α-cristobalite SiO2(101) with 4.9 single silanols per nm², band of the Si-O stretch of OH bonded to Si (mixed with the bend of OH bonded to Si; motion of the slab's own bonds; the higher in wavenumber of 2 such; one mode per cell) at the reacting site before the step O-SiMe3* + SiH2(NEt2)2 → O-SiH2(NEt2)* + SiMe3(NEt2) (earlier: SiMe3(NMe2) binds at O-H and loses NMe2 as HNMe2), 1.6 nm² cell
functional: PBEsol
mean internuclear distance r of the bonds taking part in the stretch: 1.643 Å

β-Si3N4(0001) with 6.0 NH2 and 6.0 NH per nm², band of the N-H stretch of hydrogen-bonded NH2 bonded to Si (one mode per cell) at the reacting site after the step N-HfCl2(NH2)* + NH3 → N-HfCl(NH2)2* + HCl (earlier: HfCl4 binds at N-H and loses Cl as HCl, then NH3 replaces the grafted group's Cl with NH2, releasing HCl), 1.5 nm² cell
functional: r²SCAN+rVV10
remark: the product may have lower forms
mean internuclear distance r of the bonds taking part in the stretch: 1.025 Å
Cartesian harmonic force constant k coupling the two atoms along their bond: 36.8 eV/Å²
H···N hydrogen bond distance: 2.13 Å

bare ruthenium (0001) substrate, band of the Al-C stretch of CH3 bonded to Al (mixed with the rock of CH3 bonded to Al; one mode per cell) at the reacting site after the step AlMe3 → AlMe2* + Me*, simulation cell of 1.0 nm²
functional: rev-vdW-DF2
remark: the product may have lower forms
mean internuclear distance r of the bonds taking part in the stretch: 1.963 Å

amorphous InGaZnO4 surface model (OH coverage = 6.9 nm⁻²), band of the Si-O stretch of O bonded to Ga and Si (one mode per cell) at the reacting site after the step O-H* + Si(OEt)4 → O-Si(OEt)3* + EtOH, simulation cell of 1.2 nm²
functional: PBEsol
remark: one small patch, and a learned potential made the glass; the product may have lower forms
mean internuclear distance r of the bonds taking part in the stretch: 1.610 Å

hydroxylated α-Al2O3(0001) surface with 15.3 bridging OH groups per nm², band of the Al-O stretch of OH bonded to two Al (mixed with the bend of OH bonded to two Al; 2 modes per cell) at the reacting site before the step O-H* + O-Hf(OH)3* → (O)2Hf(OH)2* + H2O (earlier: HfCl4 binds at O-H and loses Cl as HCl, then H2O replaces the grafted group's Cl with OH, releasing HCl (three times)), simulation cell of 1.4 nm²
functional: r²SCAN+rVV10
mean internuclear distance r of the bonds taking part in the stretch: 1.806 Å
Cartesian harmonic force constant k coupling the two atoms along their bond: 11.4 eV/Å²

clean Si(001)-2×1, band of the symmetric Si-C stretch of CH bonded to three Si (mixed with the Si-P stretch of PH2 bonded to Si; one mode per cell) at the reacting site after the step PH3(g) → PH2* + H* (at the two atoms of one dimer (bare Si and bare C)), 2.4 nm² cell
functional: rev-vdW-DF2
remark: the product may have lower forms
mean internuclear distance r of the bonds taking part in the stretch: 1.966 Å

bare Mo(110), band of the Mo-B stretch of B bonded to two Cl and three Mo (mixed with the B-Cl stretch of Cl bonded to B and two Mo; one mode per cell) at the reacting site after the step BCl3 → BCl2* + Cl*, 1.1 nm² cell
functional: rev-vdW-DF2
remark: the product may have lower forms
mean internuclear distance r of the bonds taking part in the stretch: 2.407 Å

aminated monoclinic HfO2(001), with 3.8 bridging NH2 and 3.8 bridging OH per nm², band of the symmetric N-H stretch of NH2 bonded to two Hf (2 modes per cell) at the reacting site before the step N-H* + MoO2Cl2 → N-MoO2Cl* + HCl, 1.1 nm² cell
functional: r²SCAN+rVV10
mean internuclear distance r of the bonds taking part in the stretch: 1.014 Å
Cartesian harmonic force constant k coupling the two atoms along their bond: 40.9 eV/Å²